DFT results

r2SCAN meta-GGA run on weberite-type Ag2MgInF7, neutral vacancy on the indium sublattice (V_In), In-rich finished: unrelaxed formation energy = 12.11 eV, change of net moment = 3 μB
HSE06 hybrid DFT run on Ag2CdSiSeS3 in Cm, no. 8, (110) slab, terminated by half a plane of Cd, with S beneath, from the bulk band edges finished: ionization energy = 6.1 eV
r2SCAN meta-GGA run on (ScxLu1−x)2O3 (x = 0.75) in Ia-3, no. 206, random-alloy phase finished: mean nearest neighbour distances (Sc–O) = 2.13 Å, mean nearest neighbour distances (Lu–O) = 2.20 Å
r2SCAN meta-GGA run on NbRuB in Pmma, no. 51, (100) slab, B-terminated, with Nb beneath finished: work function = 4.0 eV
r2SCAN with HSE06 band edges run on monoclinic lanthanum dititanate, nitrogen-on-oxygen substitution (N_O), Wyckoff position 2a (0.27, 0.66, 0.59) finished: unpaired electrons (charge +3) = 2, unpaired electrons (charge +2) = 1, unpaired electrons (charge +1) = 0.00, unpaired electrons (charge -1) = 0.00
r2SCAN meta-GGA run on Fe7C3 in Pnma, dilute O solute on C's site finished: heat of solution at saturation = 1.61 eV, change of volume = 4.7 Å³ per solute atom, solute moment = 0.3 μB
r2SCAN+rVV10 run on HfxW1−xSe2 (x = 0.857) in P-3m1, no. 164, random-alloy phase finished: mean nearest neighbour distances (Hf–Se) = 2.66 Å, mean nearest neighbour distances (W–Se) = 2.61 Å
r2SCAN with HSE06 band edges run on rock-salt scandium mononitride in Fm-3m, no. 225, zirconium-on-scandium substitution (Zr_Sc), in the growth environment that most promotes this defect (remark: further charges may be stable; Its formation energy is below zero at every Fermi level, so either the crystal takes up this defect in bulk, or a competing phase that would limit it isn't listed) finished: formation energy with Fermi level in mid gap = -0.79 eV